{"compound": "Ag2CdGeSe3Te", "space_group": "Cm", "system": "(010) slab, 16.8 Å thick film", "method": "r²SCAN", "surface energy [J/m²]": 0.3}
{"compound": "ramsdellite titanium dioxide", "space_group": "Pnma", "system": "(100) slab, 14.1 Å thick film", "method": "MACE-MPA-0 (machine-learned potential)", "surface energy [J/m²]": 0.3, "experiment": "TiO2 (rutile, P42/mnm): mean surface energy = 2.2 J/m² (anhydrous surface)"}
{"compound": "Na4BaAs2", "space_group": "R-3m", "system": "(11-20) slab, 12.5 Å thick film", "method": "HSE", "calculated E_g (direct) [eV]": 0.921}
{"compound": "Ga7P3As2Sb2", "space_group": "Cm", "method": "HSE12s", "calculated energy gap between occupied and unoccupied states [eV]": 0.104}
{"compound": "Ba2VS4", "space_group": "I4/mmm", "method": "GGA-PBEsol", "remark": "without LO-TO splitting", "highest optical phonon frequency at Γ [cm^-1]": 331}
{"compound": "PdCo2NiGe2", "space_group": "P3m1", "system": "Mn substituting for Ni, 1 in 6", "method": "GGA-PBEsol", "length of lattice vector a [Å]": 3.995, "lattice parameter c [Å]": 5.282, "average distance from the dopant site to its 11 nearest neighbors [Å]": 2.598, "relative variation of the volume per atom [%]": 1.075}
{"compound": "Ta5GaSi2", "space_group": "I4/mcm", "system": "neutral Ta vacancy (4-fold site), 32-atom cell, from the pure elements", "method": "r2SCAN+SOC", "ΔE_f [eV]": 3.8}
{"compound": "Ti3Se4", "space_group": "C2/m", "system": "(110) slab, 13.3 Å thick film", "method": "GGA-PBEsol", "workfunction [eV]": 4.5}
{"compound": "SrHg3", "space_group": "P63/mmc", "system": "(0001) slab, 10.2 Å thick film", "method": "r²SCAN", "surface energy [J/m²]": 0.5}
{"compound": "CaPtGa2", "space_group": "Cmcm", "system": "(010) slab, 10.1 Å thick film", "method": "r2SCAN+SOC", "surface energy [J/m²]": 0.9}
{"compound": "Y2Pt3PdGa4", "space_group": "C222", "system": "Ge_Ga defect (site 2 of 3), on 1 of 12 sublattice sites", "method": "r²SCAN", "substitution energy [eV]": 0.2}
{"compound": "Rh5GaS8", "space_group": "F222", "system": "N_S defect (next to 1 Ga and 3 Rh), on 1 of 16 sublattice sites", "method": "r2SCAN+rVV10", "substitution energy [eV]": 2.5}
{"compound": "Cr5Mn", "space_group": "C2/m", "method": "HSE", "electronic DOS in a window of about ±0.2 eV centered on the Fermi energy [states/eV per atom]": 0.544}
{"compound": "Fe5Pt4Pd", "space_group": "P2/m", "method": "GGA-PBEsol", "mean atomic volume [Å³/atom]": 13}
{"compound": "Nb2WVS8", "space_group": "Pmm2", "system": "neutral V-on-Nb antisite (site 2 of 2), 24-atom cell", "method": "r2SCAN+D3(BJ)", "maximum atom-resolved spin moment [μB]": 1.341}
{"compound": "Sc2IrO6", "space_group": "P42/mnm", "system": "Sr_Sc defect, on 1 of 8 sublattice sites", "method": "optB86b-vdW", "electronic DOS in a window of about ±0.4 eV centered on the Fermi energy [states/eV per atom]": 0.624}